DFT results

When the (11-20) facet of ordered Mg₀.₄Zn₀.₆S₀.₈Te₀.₂ in R3m (3.9 Å film) is calculated with HSE, the ionization potential is 6.48 eV.

We ran B3PW91 on Ge₂SnF₈ in C2/m and found that its computed widest gap in the density of states around EF is 4.995 eV and its computed HOMO-LUMO gap is 4.995 eV.

When Mn₃Al₉Ga in Cm (close pair) is calculated with HISS, the density of states N(E) averaged over approximately EF ± 0.4 eV is 0.295 states/eV per atom, the spin polarization near EF is 1.76 %, the M_tot per cell is 17.37 μB and the largest local spin magnetic moment μ_spin is 3.403 μB.

When the (10-11) facet of CeTi₂O₆ in P-31m (13.0 Å film) is calculated with r2SCAN+rVV10, the surface energy is 1.02 J/m².

We ran r²SCAN on ordered InP₀.₆As₀.₄ in C2/m and found that its density of states N(E) averaged over approximately EF ± 0.4 eV is 0.464 states/eV per atom.

When the (110) facet of Cs₂NaCrF₆ in Fm-3m (6.1 Å film) is calculated with LDA+U, the net magnetic moment μ is 0.30 μ_B/atom.

We ran HSE on a neutral bromine vacancy in a sheet of YFBr₂ (36-atom cell) and found that its vertical distance between the top and bottom atoms is 4.241 Å, its mean radial displacement of the defect's first coordination shell (positive outward) is 0.487 Å and its largest displacement of a host atom is 0.506 Å.

When BaMgAsH in P3m1 is calculated with HSE, the volume per atom is 22.3 A^3/atom.

We ran TM on the (001) facet of MgZrSn in P4/nmm (7.8 Å film) (remark: doubtful: it includes the strain energy of another functional's geometry) and found that its surface energy is 1.50 J/m².

When Co₄Pt₅Cu in P4/mmm is calculated with AM05, the density of states N(E) averaged over approximately EF ± 0.4 eV is 1.086 states/eV per atom, the spin polarization near EF is -47.99 % and the largest local spin magnetic moment μ_spin is 1.824 μB.

When tantalum-site palladium in orthorhombic LaTaO₄ (25% Pd) is calculated with HSE (remark: doubtful: the cells may be in different spin or electronic states, so their differences needn't come from the stated change), the computed widest gap in the density of states around EF is 2.094 eV, the computed HOMO-LUMO gap is 2.094 eV and the largest local spin magnetic moment μ_spin is 0.774 μB.

We ran GGA-PBEsol on Mg₃PtAl₃Ge₂ in P-62m and found that its c33 is 136.4 GPa, its c44 is 43.46 GPa, its ν (Hill average) is 0.277, its polycrystalline longitudinal sound velocity is 5.269 km/s, its aggregate shear-wave velocity VS is 2.925 km/s and its Debye temperature from elastic wave velocities is 373.8 K.

When Bi substituting for Sn in Ti5Sn3 in P63/mcm (1 in 12) is calculated with r2SCAN+SOC, the density of states N(E) averaged over approximately EF ± 0.4 eV is 0.858 states/eV per atom.

When Nb13PtB14 in C2 is calculated with r²SCAN, the density of states N(E) averaged over approximately EF ± 0.4 eV is 0.297 states/eV per atom.

When La₅Pb₂O₁₂ in C2/m is calculated with GGA-PBEsol, the density of states N(E) averaged over approximately EF ± 0.4 eV is 0.918 states/eV per atom, the G_Hill is 43.28 GPa, the Hill-averaged Young's modulus is 116.2 GPa, the ν (Hill average) is 0.342, the polycrystalline longitudinal sound velocity is 5.065 km/s and the aggregate shear-wave velocity VS is 2.479 km/s.

When the (100) facet of ordered AgBS₀.₅Se₁.₅ in C2 (13.5 Å film) is calculated with PET-MAD-S 1.6 (machine-learned potential), the surface energy is 0.45 J/m².

We ran r²SCAN on Ba₂FeSe in P2₁/m and found that its net magnetic moment μ is 0.60 μ_B/atom.

We ran SevenNet-0 (machine-learned potential) on Sn₂SbTeSe₃ in C2 and found that its K0 is 25 GPa.

When Ti₃Pd₄In₂ in P-3m1 is calculated with LDA+SOC, the density of states N(E) averaged over approximately EF ± 0.2 eV is 0.916 states/eV per atom, the largest local spin magnetic moment μ_spin is 0.065 μB and the max. abs. orbital moment on a single atom is 0.000 μB.

We ran r²SCAN on FeSi-type PtAl and found that its density of states N(E) averaged over approximately EF ± 0.4 eV is 0.227 states/eV per atom.

We ran DD-RSH-CAM on Cs₃CrF₆ in Fm-3m and found that its largest local spin magnetic moment μ_spin is 2.654 μB.

We ran GGA-PBEsol on a neutral hafnium-on-palladium antisite (site 2 of 4) in Hf₂Pd₉Bi in P4/mmm (24-atom cell, from the pure elements) and found that its E_f is 2.28 eV.

We ran BLYP on the (10-11) facet of LaV₆Sn₆ in P6/mmm (12.7 Å film) and found that its E_vac − EF is 3.78 eV.

We ran r2SCAN+rVV10 on zirconium-site vanadium in ordered Zr₀.₅Ti₀.₅Se₂ in P2/m (1 in 4) (remark: doubtful: it includes the strain energy of another functional's geometry) and found that its substitution energy is 2.37 eV.

We ran mBEEF on silicon-site zinc in RuPdGeSi in Pmn2₁ (1 in 8) (remark: doubtful: it includes the strain energy of another functional's geometry) and found that its substitution energy is 1.39 eV.

When a neutral sulfur-on-phosphorus antisite in a sheet of AlPSiS (48-atom cell) is calculated with r²SCAN (remark: doubtful: the cell's symmetry or starting geometry may have kept it from a lower structure), the CBM depth below vacuum is 4.43 eV.

When a neutral barium vacancy in Ba₄LaSn₃O₁₂ in Im-3m (40-atom cell, from the pure elements) is calculated with HSE (remark: doubtful: it includes the strain energy of another functional's geometry), the E_f is 10.47 eV.

We ran WC on NaAlPb₂O₆ in R3 (remark: doubtful) and found that its reciprocal of the direction-averaged inverse hole effective mass is 3.103 m₀.

We ran r2SCAN+SOC on the (010) surface of HfPd6Zn5 in Cmmm (18.1 Å film) (remark: doubtful: it includes the strain energy of another functional's geometry) and found that its surface energy is 1.53 J/m².

We ran r²SCAN on a neutral nickel-on-zinc antisite in HfNi₂ZnAl₄ in I4/mmm (32-atom cell) and found that its mean radial displacement of the defect's first coordination shell (positive outward) is -0.033 Å and its largest displacement of a host atom is 0.052 Å.

When Mg₂Y₃ in P4/mmm is calculated with DFT-LDA, the density of states N(E) averaged over approximately EF ± 0.4 eV is 1.240 states/eV per atom.

We ran PBEsol+D3(BJ) on a neutral Ga vacancy (site 1 of 2) in InGa2Al2P5 in Cm (30-atom cell, from the pure elements) (remark: doubtful: it includes the strain energy of another functional's geometry) and found that its E_f is 4.92 eV.